Simulation summary

crystal	space group	case	theory	remark	result	experimental value
tetragonal SmPd2Ga2	I4/mmm	-	GGA-PBEsol	-	theoretical VBM–CBM gap 0.00 eV	-
vacancy-ordered double perovskite Cs2SnCl6	Fm-3m	-	r²SCAN	-	a-axis length 10.48 Å; calculated density 3.446 g cm⁻³; mean NN distance 2.733 Å	a = 10.35 Å (K2PtCl6 type)
ordered Si$_{0.5}$Sn$_{0.5}$	P6$_{3}$mc	initial symmetry P63mc, configuration 1	PET-MAD-S 1.6 (machine-learned potential)	-	energy relative to the R3m phase 0.46 meV atom⁻¹	-
BaCaTi2O6	P4/mmm	on the lattice of SrCaTi2O6	DFT-LDA	-	theoretical smallest direct gap 2.134 eV	-
LaLuO$_{3}$	P3m1	+1% [0001] uniaxial strain	r²SCAN	-	energy relative to the unstrained structure 0.391 meV atom⁻¹; stress along the uniaxial loading direction (positive for tension) 1.168 GPa	-
Al2AsSb	R3m	-	optB88-vdW	-	lowest q = 0 optical phonon frequency ν$_{opt}$ (minus sign if imaginary) 61.91 1/cm	-
HfPtSe$_{4}$	P2/m	-	mBJ	doubtful	conduction-band effective mass 0.48 m0	-
NbWMoSi$_{6}$	Imm2	under an applied pressure of 4 GPa	GGA-PBEsol	-	theoretical VBM–CBM gap 0.00 eV	-
HfZrO4	Pmmn	+1% uniaxial strain along [010]	GGA-PBE	-	largest Zr–ligand distance in the first coordination shell 2.085 Å; mean transverse strain ε$_{trans}$ -0.334 %	-
ferroelectric LiTaO$_{3}$	R3c	-1% biaxial strain parallel to (0001)	GGA-PBE	doubtful	hole effective mass (harmonic mean over directions) 1.803 m0	-
ordered LiGa$_{0.5}$Al$_{0.5}$O$_{2}$	Pc	-	GGA-PBEsol	-	theoretical VBM–CBM gap 4.04 eV	-
HfTi$_{6}$C$_{7}$	R$\bar{3}$m	under an applied pressure of 12 GPa	GGA-PBE	-	volume 10.1 Å³ per atom	-
Au$_{3}$Ag$_{4}$In$_{5}$	Cm	-	r²SCAN	-	shortest bond length from Au to its first coordination sphere 2.736 Å; largest Au–ligand distance in the first coordination shell 3.094 Å	-
rutile-type WO$_{2}$	-	-	rSCAN	-	electronic density of states near the Fermi level (within about 0.2 eV) 0.285 states/eV per atom	-
CuAlTe$_{2}$	-	2D sheet	PW91	doubtful	hole effective mass (harmonic mean over directions) 0.389 m0	-
NbVP2	Imm2	-1.5% biaxial strain in the (001) plane	revTPSS	doubtful	electronic density of states near the Fermi level (within about 0.2 eV) 0.242 states/eV per atom	-